Q: What does GGA-PBEsol give for CsLaIn2Br6 [R3]?
A: The formation energy is -1.51 eV atom⁻¹.

Q: What does r2SCAN+D3(BJ) give for AlGaSnI6 [R3]?
A: The formation energy is -0.83 eV atom⁻¹.

Task: estimate the LDA result for Sc6PtAuIn4 [I4/mmm] (remark: doubtful: it includes the strain energy of another functional's geometry).
Answer: formation energy -0.68 eV atom⁻¹

Task: estimate the AM05 result for LiSr2AgP2 [P-6m2].
Answer: formation energy -0.85 eV atom⁻¹

Q: What does LDA give for PdCd2 [P-3m1]?
A: The formation energy is -0.17 eV atom⁻¹.

Q: What does TM give for MgScIrPt [P4mm]?
A: The formation energy is -0.81 eV atom⁻¹.

Task: estimate the SevenNet-l3i5 (machine-learned potential) result for YNi2In4 [I4/mmm].
Answer: formation energy -0.11 eV atom⁻¹

Task: estimate the HSE result for AgAu5In2 [I4/mmm] (remark: doubtful: it relaxed to a cell whose proportions differ from the given one's by over 8%).
Answer: formation energy -0.14 eV atom⁻¹

Task: estimate the SevenNet-0 (machine-learned potential) result for CsLaLuF7 [Amm2].
Answer: formation energy -3.87 eV atom⁻¹

Q: What does LDA give for AgAu2TeSe3Cl [Cm]?
A: The formation energy is 0.05 eV atom⁻¹.

Task: estimate the LDA result for ordered MgSe0.5Te0.5 [P4/mmm].
Answer: formation energy -1.01 eV atom⁻¹

Q: What does PET-OMat-S (machine-learned potential) give for In2TiAlSb2P2 [P1]?
A: The formation energy is -0.17 eV atom⁻¹.

Task: estimate the HSE result for ordered Mg0.2Zn0.8Se0.8Te0.2 [Cm].
Answer: formation energy -0.92 eV atom⁻¹

Task: estimate the r2SCAN+SOC result for TaRh [Pnma].
Answer: formation energy -0.48 eV atom⁻¹

Q: What does r²SCAN give for ZrLiSi [P-6m2]?
A: The formation energy is -0.45 eV atom⁻¹.

Q: What does SCAN+rVV10 give for Mg2CoAg [P4/mmm] (remark: doubtful: a missing or small moment may come from starting with too little spin, or none)?
A: The formation energy is 0.02 eV atom⁻¹.

Q: What does SevenNet-l3i5 (machine-learned potential) give for ZnYAl4 [Immm]?
A: The formation energy is -0.25 eV atom⁻¹.

Task: estimate the GGA-PBEsol result for Al6N5P [P31m].
Answer: formation energy -1.25 eV atom⁻¹

Q: What does optB88-vdW give for Ba2RuH6 [Fm-3m]?
A: The formation energy is -0.61 eV atom⁻¹.

Task: estimate the LDA result for CaZnGa3 [I-4m2].
Answer: formation energy -0.43 eV atom⁻¹

Task: estimate the PBEsol+D3(BJ) result for ordered CuIn0.5Al0.5S0.5Se1.5 [P1] (remark: doubtful: it includes the strain energy of another functional's geometry).
Answer: formation energy -0.49 eV atom⁻¹

Q: What does r2SCAN+SOC give for BaAu2Sn2 [I4/mmm]?
A: The formation energy is -0.61 eV atom⁻¹.

Task: estimate the r²SCAN result for InGa2P2Sb [Imm2].
Answer: formation energy -0.31 eV atom⁻¹

Task: estimate the GGA-PBEsol result for Pb3SnSe4 [C2/m].
Answer: formation energy -0.52 eV atom⁻¹

Task: estimate the r²SCAN result for La4N2S3 [C2/c].
Answer: formation energy -2.23 eV atom⁻¹

Q: What does TPSS give for SnGe4Pb [P3m1] (remark: doubtful: it includes the strain energy of another functional's geometry)?
A: The formation energy is 0.16 eV atom⁻¹.

Task: estimate the GGA-PBEsol result for MgCo3Mn6O16 [P3m1] (remark: not the ground state).
Answer: formation energy -1.58 eV atom⁻¹

Task: estimate the r2SCAN+D3(BJ)-ATM result for MgBiS2I [C2/m] (remark: doubtful: it includes the strain energy of another functional's geometry).
Answer: formation energy -1.06 eV atom⁻¹

Task: estimate the r²SCAN result for Cs2Na3LiF6 [C2].
Answer: formation energy -2.92 eV atom⁻¹

Q: What does HSE give for SrMgPd2Ga [I-4m2]?
A: The formation energy is -0.73 eV atom⁻¹.

Q: What does AM05 give for Ba2Ca2SbTe2Cl [I4/mmm]?
A: The formation energy is -1.56 eV atom⁻¹.

Q: What does rev-vdW-DF2 give for ordered Ba0.5Sr0.5Cl2 [R-3m]?
A: The formation energy is -2.77 eV atom⁻¹.